r2SCAN ΔSCF gives a Ga atom (neighbours O at 1.81, 1.82 and 1.86 Å; H at 1.61 Å; nearest metal Zn at 2.98 Å; 1.61 Å from the defect) at an O vacancy holding one H (charge +1; as H on metal; the missing O was bonded to 2 Ga and 1 Zn; nearest metals Ga at 1.7 Å, Zn at 1.8 Å, Ga at 2.1 Å, Zn at 3.6 Å and In at 3.6 Å) in amorphous InGaZnO4 (cooled at 3 K/ps) (remark: not checked against measurements; a learned potential made the glass; includes a lasting rearrangement of the glass; without the cell's charged background, about 0.2 eV higher per unit of positive charge) a Ga 2p core-level shift (CLS) from the mean Ga binding energy in the pristine film of -0.07 eV.

DFT-r2SCAN gives an O atom (bonded to 3 In and 1 Ga; 3.34 Å from the defect) at an O vacancy holding one H (charge +1; as H on metal; the missing O was bonded to 3 In and 1 Zn; nearest metals In at 2.1 Å, In at 2.3 Å, Zn at 2.4 Å, In at 2.7 Å and Zn at 3.1 Å) in amorphous In-Ga-Zn oxide (In:Ga:Zn = 4:2:3) (remark: not checked against measurements; a learned potential made the glass; without the cell's charged background, about 0.2 eV higher per unit of positive charge; with the core hole its sign may differ) an O 1s binding energy shift in the initial-state approximation, relative to the O mean in the pristine film of -0.18 eV and an initial-state O 1s core-level shift (CLS) from the same atom's binding energy in the pristine structure of -0.03 eV.

rev-vdW-DF2 predicts that the surface step CH2C(CH)CH2* + O* → CH2C(C)CH2* + OH* on the (10-15) face of ruthenium (remark: not checked against measurements) has a reaction energy E_rxn, non-interacting separate adsorbates of -0.37 eV.

rev-vdW-DF2 gives O* on Al/Sc-terminated Al3Sc(111) (O coverage 4.6 atoms/nm² (4 per cell), most weakly bound adatom at its most stable site, the rest staying adsorbed) a max. host atom displacement (combined effect of all O in the cell) of 0.25 Å and a host deformation energy E_def (per cell, all O atoms combined) of 0.47 eV.

r2SCAN+rVV10 predicts that Ir_5 supported on hydroxylated α-Al2O3 (0001) with 15.3 bridging OH/nm² (adsorption only, no surface reaction) (remark: this method missed its lab check; the flat form isn't level) has an energy of the heaped or upright form less the flat-lying form of -1.50 eV.

LAK on r2SCAN geometries gives a Ga atom (neighbours O at 1.82, 1.83, 1.84 and 1.88 Å; nearest metal Ga at 3.03 Å; 3.05 Å from the defect) at interstitial H (charge 0; as H on metal; nearest metals Ga at 2.1 Å, Ga at 2.1 Å, Ga at 2.6 Å, Ga at 3.0 Å and Ga at 3.1 Å) in amorphous indium gallium oxide with an atomic In:Ga ratio of 1:5 (remark: a learned potential made the glass; the isotropic part lacks core polarization; this form is never the stable one in HSE06) an isotropic hyperfine parameter for ⁶⁹Ga of -23.6 MHz, a ⁶⁹Ga principal hyperfine coupling (smallest in magnitude) of -22.1 MHz, a principal ⁶⁹Ga HFCC (middle in magnitude) of -24.1 MHz and a gallium-69 principal hyperfine parameter A of largest magnitude of -24.6 MHz.

DFT-r2SCAN gives LiTaO3 (space group R3c) (structure type LiNbO3, tensile axis ∥ [10-1-1], other σ_ij = 0) a stiffness of the softest long-wavelength acoustic mode at a tensile strain of 7.5% of 18.7 GPa.

RPBE//r2SCAN+rVV10 predicts that the etch step *IrCl2 + *Cl → IrCl3(g) (the Ir is an adatom, and takes Cl from the terrace) on Ir(111) with 1.0 Cl per nm² on its terrace (1.02 nm² cell) (remark: not checked against measurements; other bonds change too; the initial surface has a lower form) has a ΔE to the adsorbed final state, prior to desorption of 0.43 eV.

DFT-r2SCAN gives hexagonal ZnO (P63mc) with B substituting for 2.78% of the Zn atoms (1.2×10²¹ cm⁻³) (neutral dopants arranged periodically, fixed undoped r2SCAN cell, without spin-orbit interaction) (remark: the same calculation in HSE06 missed its lab check) a calculated E_g(doped) − E_g(undoped), taken between host-like band edges of -0.049 eV.

DD-RSH-CAM + a hydrogenic model with r2SCAN's band mass predicts that interstitial Na in anatase TiO2 (space group I41/amd) (remark: a lower state may be missing; this method missed its lab check) has a charge-state transition level (+/0) referenced to the VBM of 4.66 eV and a charge-state transition level (+/0) under the CBM of 0.00 eV.

r2SCAN + Boltzmann transport gives bcc W(100) roughened by 0.25 monolayer of its own atoms on random lattice sites (average of 2 samples, 161 Å² surface supercell) (remark: this method missed its lab check; the bare face reconstructs in this cell) a 1 - p (0 for a specular surface) of 0.829 and a (ρ − ρ_bulk)·d per surface of a thick film of 16.11 μΩ cm nm.

one-shot HSE06 on r2SCAN+rVV10 orbitals and geometries predicts that an unsupported 6-cation-layer (100) slab cleaved from ferroelectric o-ZrO2 (Pca21) (polar c axis, 1×2 surface cell (51 Å²), unpassivated, 2 Y_Zr + 1 V_O per cell, Y in the subsurface (second) cation layer) (remark: not checked against measurements; the doped film is only metastable; the k-mesh can miss a band edge) has a dopant-side surface ionization potential of 7.95 eV, an ionisation potential of the surface furthest from the dopants of 8.35 eV, an electron affinity of the surface near the dopants of 2.97 eV, a surface electron affinity on the side of the slab furthest from the dopant atoms of 3.37 eV and a calculated band gap (counting any surface states) of 4.97 eV.

CCSD(T)//PBE0-D3(BJ) gives the gas-phase reaction Al(SiMe3)Cl2 → AlCl2 + SiMe3 (remark: not checked against measurements) a BDE at 298 K of 301.0 kJ/mol.

scalar-relativistic MP2 predicts that a two-atom system of uncharged Cr and Zr in free space (lowest-energy electronic solution found, head-on encounter, energy as E_CM) (remark: not checked against measurements) has a distance of closest approach at 100 eV of 0.994 Å, a distance of closest approach at 300 eV of 0.797 Å, a distance of closest approach at 1000 eV of 0.581 Å and a distance of closest approach at 3000 eV of 0.4017 Å.

DD-PBE0 on HSE06 geometries gives a vacancy of Si next to interstitial O in 4H-SiC (space group P63mc) (4H polytype, charge +1, spin 1/2, on the hexagonal site of Si, about Cs symmetry, nucleus: Si with 4 C at 1.88 to 1.89 Å, 4.59 Å from the atom with the most spin) (remark: a lower, rearranged state exists; the isotropic part lacks core polarization) a ²⁹Si a_iso of -6.12 MHz and a b(²⁹Si) (A∥ = a + 2b) of -1.33 MHz.

RPBE//rev-vdW-DF2 gives CCHC adsorbed on Rh(111) precovered with 2.0 CN per nm² (1.01 nm² cell) (remark: the same calculation in rev-vdW-DF2 missed its lab check on clean surfaces) a formation energy referenced to gas-phase CH4 and H2 of 4.94 eV and a change in adsorption energy relative to the clean surface (positive = weaker binding) of 0.04 eV.